DFT results

compound; space group; theory; DOS within ~0.2 eV of EF [states/eV per atom]
CaHf2Ir2; I4/mmm, No. 139; HSE06 hybrid DFT; 0.545